Task: estimate the r2SCAN+rVV10 result for the reaction 1/2 O2(g) → O(surface) on initially clean Ta(110) after adsorption of 3.3 O atoms per nm² (0.92 nm² cell) (remark: this method missed its lab check).
Answer: average reaction energy from zero to this coverage -5.44 eV and interval-averaged reaction energy (coverage from 1.1/nm² to the current coverage) -5.48 eV

Q: What does transition-state theory on RPBE//r2SCAN+rVV10 give for the reaction Al(CH3)2* → AlCH3* + CH3* (decomposition of an adsorbed fragment; the group's CH3 moves to a surface Si atom that is three or more bonds from its site, and its Al atom bonds to a surface Si atom that is two bonds from its site) at the two atoms of one dimer (Si-Al(CH3)2 and Si-CH3) on Si(001) 2×1 surface without co-adsorbates (2.36 nm² cell) (remark: r2SCAN+rVV10 missed its lab check on barriers; a state with two lone dangling bonds may have a lower, spin-polarized form; the reference surface relaxed to a lower form)?
A: The decadic logarithm of the kinetic constant for passing over the barrier, k in s⁻¹, at 400 °C is 9.5, the decadic logarithm of the kinetic constant for passing over the barrier, k in s⁻¹, at 600 °C is 10.1, the decadic logarithm of the kinetic constant for passing over the barrier, k in s⁻¹, at 800 °C is 10.5 and the decadic logarithm of the kinetic constant for passing over the barrier, k in s⁻¹, at 1000 °C is 10.7.

Task: estimate the HSE06 ΔSCF on r2SCAN geometries result for a Zn atom (neighbours O at 1.96, 1.96 and 2.03 Å; H at 1.62 Å; nearest metal In at 2.80 Å; 1.62 Å from the defect) at an O vacancy holding one H (charge -1; as H on metal; the missing O was bonded to 2 In and 2 Zn; nearest metals In at 1.9 Å, Zn at 2.1 Å, Zn at 2.1 Å, In at 2.2 Å and Zn at 3.5 Å) in a-InZnO (In:Zn = 1:2) (remark: not checked against measurements; a learned potential made the glass; it may ionize in a larger cell; metals trap two of the electrons, and in HSE06 such forms are almost never as stable as charge +1; without the cell's charged background, about 0.2 eV higher per unit of positive charge).
Answer: Zn 2p XPS binding energy shift vs. the mean over Zn atoms in the defect-free film -0.02 eV

Q: What does hybrid DFT (HSE06) give for the Gd(Nb) defect in ferroelectric LiNbO₃?
A: The d_min(Gd–O), q = +4 is 2.19 Å, the magnitude of the Gd displacement from its lattice site for defect charge +4 is 0.36 Å, the d_min(Gd–O), q = +2 is 2.13 Å, the magnitude of the Gd displacement from its lattice site for defect charge +2 is 0.07 Å, the d_min(Gd–O), q = -2 is 2.17 Å and the magnitude of the Gd displacement from its lattice site for defect charge -2 is 0.01 Å.

Task: estimate the DFT-PBEsol result for the band of the Si-N stretch of NH2 bonded to Si (3 modes per cell) at the reacting site before the step N-H* + HfCp(NMe2)3 → N-Hf(C5H5)(NMe2)2* + HNMe2 on β-Si3N4(0001) with 6.0 NH2 and 6.0 NH per nm² (1.5 nm² cell) (remark: such values missed their lab check in r2SCAN+rVV10).
Answer: intensity-weighted mean harmonic frequency 827 cm-1

Q: What does HSE06 ΔSCF on r2SCAN+rVV10 geometries give for a C atom (in C4H12NSi; bonded to 3 H and C; one of 2 alike) of the adsorbed product of the step O-H* + SiH2(NEt2)2 → O-SiH2(NEt2)* + HNEt2 on hydroxylated cubic bixbyite In₂O₃(111) (3.4 bridging OH/nm²) (coverage 0.56 per nm²) (remark: not checked against measurements; the product may have lower forms)?
A: The C 1s BE shift relative to C bonded to 3 H and C in isolated gas-phase BDEAS is -1.13 eV.

Q: What does DFT (r2SCAN) give for an O atom (of a hydroxyl; neighbours In at 2.19 Å (which has 5 O), In at 2.19 Å (6 O), In at 2.25 Å (5 O); H at 0.969 Å; 0.97 Å from the defect) at interstitial H (charge +1; as a hydroxyl; nearest metals In at 2.5 Å, In at 2.6 Å, In at 2.7 Å, Ga at 2.7 Å and Zn at 3.0 Å) in In-Ga-Zn oxide (amorphous, 5:1:6 metal atomic ratio) (remark: not checked against measurements; a learned potential made the glass; without the cell's charged background, about 0.2 eV higher per unit of positive charge; with the core hole its sign may differ)?
A: The O 1s binding energy shift without final-state effects, relative to the O average in the defect-free film is 1.27 eV and the initial-state O 1s core-level binding energy shift relative to the same atom in the defect-free structure is 1.89 eV.

Task: estimate the DD-PBE0 on HSE06 geometries result for the Hf(Ge)–Hᵢ center in alpha-quartz GeO₂ (charge 0, spin 1/2, about C1 symmetry, nucleus: O with 2 Ge at 1.73 to 1.76 Å, 1.76 Å from the atom with the most spin) (remark: this charge is never the stable one).
Answer: isotropic hyperfine parameter a for ¹⁷O -31.0 MHz, anisotropic ¹⁷O hyperfine coupling constant b (A∥ = a + 2b) -9.05 MHz, ¹⁷O quadrupole coupling constant -7.54 MHz and atomic spin population (Voronoi partitioning) 0.051 electrons

Task: estimate the PBEsol + non-self-consistent spin-orbit coupling on rescaled r2SCAN geometries result for an isolated 0.71 nm thick (001) slab of Ru₂Al₃ (No. 139) (5 atomic layers, both faces Al-terminated and cut 1.26 Å above the next Ru layer, 300 K, current along [010]) (remark: not checked against measurements).
Answer: ballistic-limit G/W (chemical potential shift Δμ = -0.2 eV) 5.61 G₀/nm, ballistic-limit G/W (chemical potential shift Δμ = -0.1 eV) 4.90 G₀/nm, ballistic-limit G/W (chemical potential shift Δμ = +0.1 eV) 4.34 G₀/nm and ballistic-limit G/W (chemical potential shift Δμ = +0.2 eV) 4.12 G₀/nm

Q: What does rev-vdW-DF2 give for the band of the Ru-C stretch of C bonded to O and Ru (one mode per cell) at the reacting site after the step CoCp(CO)2 → Co(C5H5)(CO)* + CO* on uncovered (0001) face of ruthenium (1.0 nm² cell) (remark: not checked against measurements; the product may have lower forms)?
A: The infrared intensity I_⊥ (per cell, field perpendicular to the surface plane) is 1.4 km/mol.

Task: estimate the transition-state theory on ωB97M-V//r2SCAN+rVV10 result for the ligand transfer F* + AlH(CH3)2 → H* + AlF(CH3)2, which hands H to a top Si atom (originally bonded to 3 O and 1 F) on (101) surface of α-cristobalite SiO₂ with 4.9 F/nm² (1.63 nm² cell) (remark: r2SCAN+rVV10 missed its lab check on barriers; a higher saddle may lie on the way).
Answer: lg(r/s⁻¹) per free surface site at 150 °C, starting from the gas at a pressure of 1 Torr 3.6, lg(r/s⁻¹) per free surface site at 250 °C, starting from the gas at a pressure of 1 Torr 3.1, lg(r/s⁻¹) per free surface site at 350 °C, starting from the gas at a pressure of 1 Torr 2.8, log10 of the first-order rate constant in s⁻¹ for reaction of the adsorbed reactant at 150 °C 9.5, log10 of the first-order rate constant in s⁻¹ for reaction of the adsorbed reactant at 250 °C 10.0 and log10 of the first-order rate constant in s⁻¹ for reaction of the adsorbed reactant at 350 °C 10.4

Q: What does rev-vdW-DF2 give for an ordered monolayer of the thiol C4H10S (R-SH → RS* + ½ H2, R = butyl) on pristine (110) face of NiAl (4.33 molecules per nm², 1 per cell) (remark: this kind of calculation missed its lab check)?
A: The monolayer height, measured from the uncoated surface's highest atom to the molecules' highest atom with H omitted is 5.4 Å.